Formula & Space group & System & experiment & Functional & Remark & Result \\
\hline
tetragonal iron platinum germanide (Fe$_6$PtGe) & P4/mmm, No. 123 & - & - & LDA & - & net spin moment 1.73 μB per atom \\
monoclinic ZnCa$_2$Ge$_3$H$_2$ & Pm, No. 6 & - & - & PBEsol & - & N(E) within ~0.4 eV of E$_F$ 0.062 states/eV per atom \\
SrPbF4 & R-3m & (11-20) surface, 8.3 Å film & - & PBE & - & theoretical band gap 4.88 eV \\
WPt3 & I4/mmm & (100) surface, 9.8 Å film & - & EAM (force field) & - & surface energy σ 2.18 J/m² \\
trigonal gold copper antimonide (AuCuSb$_2$) & P$\bar{3}$m1, No. 164 & (10$\bar{1}$0) face, t$_{film}$ = 7.4 Å & - & PBEsol & - & surface energy σ 0.47 J/m² \\
ScAlO3 & R3c & - & ScAlO3 (perovskite, Pnma): shear modulus 140 GPa (isotropic aggregate) & rigid-ion Morse (force field) & - & modulus of rigidity (Hill average) 106.2 GPa; VRH Young's modulus 272.9 GPa; single-crystal elastic constant C11 408.2 GPa; single-crystal elastic constant C12 170.7 GPa; single-crystal elastic constant C13 119.4 GPa; single-crystal elastic constant C33 302.4 GPa \\
trigonal tin silicide (Sn$_3$Si) & P3m1, No. 156 & (11$\bar{2}$0) face, d$_{slab}$ = 8.8 Å, hydrogen termination & - & PBE & - & γ (relative to bulk and molecular H$_2$) 0.329 J/m² \\
orthorhombic TlCsP$_2$S$_6$ & Imm2, No. 44 & (100) face, t$_{film}$ = 14.2 Å & - & PBEsol & - & electron affinity 4.01 eV \\
C1b CoMnSb & - & (110) face, t$_{film}$ = 10.3 Å & - & PBE & - & work function φ 4.52 eV \\
orthorhombic strontium hafnium oxide (Sr$_2$HfO$_4$) & Pbam, No. 55 & - & - & PBE & - & lattice constant a 6.081 Å; unit cell dimension b 10.35 Å; length of lattice vector c 3.371 Å \\
rhombohedral Al$_2$Ga$_3$As$_4$Sb & R3m, No. 160 & (11$\bar{2}$0) face, t$_{film}$ = 6.1 Å & - & PBEsol & - & average nearest-neighbour interatomic distance 2.471 Å; distance between the top and bottom atomic planes of the slab 4.989 Å; minimum nearest-neighbour distance 2.430 Å \\
monoclinic AlB$_5$As$_6$ & Pm, No. 6 & neutral missing B atom (site 4 of 5), 24-site supercell, all Δμ = 0 relative to the elemental phases & - & PBE & doubtful: it includes the strain energy of another functional's geometry & E$_{form}$ 1.34 eV \\
GeMg2Se3 & P-3m1 & (11-20) surface, 7.9 Å film & - & rSCAN & - & IP 5.12 eV \\
orthorhombic cobalt nickel silicide (CoNi$_2$Si$_6$) & Immm, No. 71 & (001) face, t$_{film}$ = 17.0 Å & - & PBEsol & - & work function φ 4.82 eV \\
orthorhombic cobalt nickel boride (Co$_3$NiB$_2$) & Cmmm, No. 65 & substitutional Ga impurity at the Co site (site 3 of 3), 1/18 substitution & - & PBEsol & - & N(E) within ~0.4 eV of E$_F$ 0.933 states/eV per atom; DOS spin polarization near E$_F$ -32.18 %; net spin magnetisation per cell 12.19 μB; highest spin moment of any atom 0.961 μB \\
rock-salt EuO & - & (001) face, t$_{film}$ = 5.1 Å & - & PBEsol & - & highest spin moment of any atom 6.679 μB \\